First-principles data

Q: What does r2SCAN+rVV10 give for lithium titanium nitride (Li2TiN2) (I-42d)?
A: The average volume per atom is 10.5 Å³/atom.

Task: estimate the r2SCAN+D4 result for Mo2S2Se4W (P3m1).
Answer: average volume per atom 19.9 Å³/atom

Q: What does a learned potential, Reuss's bound at 300 K, on a structure that the potential relaxed and DFT didn't give for scandium niobium gallium silicide (ScNb4GaSi3) (P-1)?
A: The Reuss bulk modulus at 300 K from a machine-learning interatomic potential is 165.2 GPa.

Task: estimate the r2SCAN+rVV10 result for O2Te (Pnma).
Answer: enthalpy of formation -1.05 eV/atom
In experiments on O2Te (P41212), the formation enthalpy is -77.1 kcal/mol (298 K).

Q: What does r2SCAN give for RbNa2HF2 (I-4m2)?
A: The average volume per atom is 17.1 Å³/atom.

Q: What does r2SCAN+rVV10 give for barium cadmium bismuth phosphide (BaCdBiP) (P4/nmm)?
A: The localized surface plasmon resonance quality factor −ε1/ε2 at 633 nm is 0.00.

Q: What does r2SCAN give for cesium osmium oxide (CsOs3O9) (P6/mmm) (wavelength: 633, thickness: 10)?
A: The CIELAB b* is 44, the chroma is 63, the α_sol (flat surface) is 31 %, the visible light transmission (VLT) at 10 nm film thickness is 94 %, the spectral width of the hyperbolic region is 0.00 eV and the difference in reflectivity between polarization directions at a wavelength of 633 nm is 0 points.

Q: What does r2SCAN+rVV10 give for Cs2F4H2Sn (I4/mmm)?
A: The calculated E_gap is 5.50 eV.

Q: What does linear response in PBEsol give for Ca2C (C2/m)?
A: The λ is 0.26.

Task: estimate the r2SCAN+rVV10 result for KSrNi2N2 (Pmmm) (wavelength: 633, thickness: 10).
Answer: CIELAB b* 0.00, chroma 0.00, α_sol (flat surface) 58 %, T_vis (10 nm film) 83 % and spectral width of the hyperbolic region 2.78 eV

Q: What does r2SCAN give for LiSbS2 (C2/c) (remark: without LO-TO splitting)?
A: The highest phonon wavenumber at q = 0 (without LO–TO splitting) is 299 cm⁻¹.

Task: estimate the r2SCAN result for Li2BaSnS4 (I-42m).
Answer: maximum thickness-mode coupling k_t² for longitudinal bulk acoustic waves 1.3 %, maximum longitudinal piezoelectric strain coefficient 5.8 pC/N, e33,max 0.27 C/m2, piezoelectric voltage coefficient g33 along the direction of its maximum 69.0 mV m/N, hydrostatic charge constant (dh) 0.0 pC/N and largest shear component of the piezoelectric tensor dij 14.8 pC/N

Task: estimate the HSE06+D3 result for ZrBr4 (P2/c).
Answer: net magnetization 0.00 μB/atom

Q: What does r2SCAN+rVV10 give for AsITe (C2/m)?
A: The calculated E_gap is 0.66 eV.

Task: estimate the r2SCAN+rVV10 result for SiC (P-6m2).
Answer: net magnetization 0.00 μB/atom

Task: estimate the PBEsol, of the electrons alone, at long wavelengths result for potassium copper gold sulfide (KCuAu2S2) (P21/m).
Answer: RI 2.644 and Δn 0.719

Task: estimate the r2SCAN+rVV10 result for AsILa4O4 (Cmmm).
Answer: net magnetization 0.00 μB/atom

Task: estimate the HSE06 result for B2InO6Tl (R-3).
Answer: calculated minimum direct energy gap 3.81 eV

Task: estimate the r2SCAN result for zirconium copper phosphide (Zr4CuP) (P4/mcc).
Answer: net magnetization 0.00 μB/atom

Q: What does HSE06 give for calcium gallium nitride (CaGa2N2) (P-6m2)?
A: The calculated minimum direct energy gap is 2.18 eV, the mass per unit volume is 5.24 g cm⁻³ and the E_compound − E_competing phases is 44 meV atom⁻¹.

Task: estimate the PBEsol result for Ba3Ge2C6H3 (R3m).
Answer: average volume per atom 15.8 Å³/atom

Q: What does r2SCAN+rVV10 give for intermetallic Sc2Ni2Sn (P4/mbm)?
A: The α_sol (flat surface) is 40 %, the localized surface plasmon resonance quality factor −ε1/ε2 at 1550 nm is 0.22, the optical reflectivity at a wavelength of 1550 nm is 71 % and the difference in reflectivity between polarization directions at a wavelength of 1550 nm is 16 points.

Q: What does optB86b-vdW give for Cu5AuI6 (C222)?
A: The average volume per atom is 27.1 Å³/atom.

Task: estimate the DD-RSH-CAM with spin-orbit coupling result for Br3HS3Zr2 (Cm).
Answer: calculated bandgap difference (lowest direct − fundamental, DD-RSH-CAM) 0.03 eV